At the r2SCAN+U level, wurtzite manganese monoxide shows a ρ_calc of 4.43 g/cm³ and an energy above the convex hull of competing phases of -101 meV per atom. When MnO (cubic, Fm-3m) is measured, the density is 5.37 g/cm³ (298 K).
According to r2SCAN, barium monoferrite (BaFe2O4) (space group P6322) has a ρ_calc of 4.63 g/cm³ and a cohesion energy of 5.40 eV atom⁻¹. Experiment gives BaFe2O4 (hexagonal, P63/mmc) a density of 4.78 g/cm³ (298 K, X-ray).
According to r2SCAN, Sr3MoON3F (space group R3m) has a ρ_calc of 4.98 g/cm³, an energy above the convex hull of competing phases of 103 meV per atom and a cohesion energy of 5.09 eV atom⁻¹.
At the r2SCAN level, aluminum orthophosphate (AlPO4) (space group I-4) shows a ρ_calc of 2.20 g/cm³, an energy above the convex hull of competing phases of 7 meV per atom and a cohesion energy of 5.91 eV atom⁻¹. In experiments on AlPO4 (P3121), the density is 2.57 g/cm³ (printed as specific gravity).
At the r2SCAN level, L21 TiMnCo2 shows a ρ_calc of 7.33 g/cm³, an energy above the convex hull of competing phases of -27 meV per atom, a cohesion energy of 4.72 eV atom⁻¹ and an electronic density of states at the Fermi level N(EF) of 0.36 per eV per atom.
According to r2SCAN, Ag6Mo2O7ClF3 (space group P3m1) has a ρ_calc of 6.11 g/cm³, an energy above the convex hull of competing phases of -14 meV per atom and a cohesion energy of 4.15 eV atom⁻¹.
At the r2SCAN+U level, rutile FeF2 (space group P42/mnm) shows a ρ_calc of 4.24 g/cm³ and an energy above the convex hull of competing phases of -193 meV per atom. As measured, FeF2 (P42/mnm) has a density of 4.28 g/cm³ (rutile).
According to PBE, Sr2Mn3FeAs4 (space group P3m1) has a ρ_calc of 5.28 g/cm³, an energy above the convex hull of competing phases of 91 meV per atom, a cohesion energy of 3.69 eV atom⁻¹ and an electronic density of states at the Fermi level N(EF) of 0.43 per eV per atom.
According to r2SCAN, lithium fluoride (LiF) has a ρ_calc of 2.71 g/cm³, an energy above the convex hull of competing phases of -764 meV per atom and a cohesion energy of 4.40 eV atom⁻¹. When it is measured, the density is 2.635 g/cm³ (298 K) and the cohesive energy is 203.8 kcal/mol.
At the r2SCAN+rVV10 level, KBa4Sb3O (space group I4/mcm) shows a ρ_calc of 4.98 g/cm³, an energy above the convex hull of competing phases of -46 meV per atom and a cohesion energy of 3.92 eV atom⁻¹.
At the r2SCAN level, PrMnSiH (space group P4/nmm) shows a ρ_calc of 5.62 g/cm³, an energy above the convex hull of competing phases of -26 meV per atom and an electronic density of states at the Fermi level N(EF) of 0.02 per eV per atom.
According to r2SCAN, ThOs3P2 (space group P6/mmm) has a ρ_calc of 14.79 g/cm³, an energy above the convex hull of competing phases of 196 meV per atom, a cohesion energy of 6.72 eV atom⁻¹ and an electronic density of states at the Fermi level N(EF) of 0.38 per eV per atom.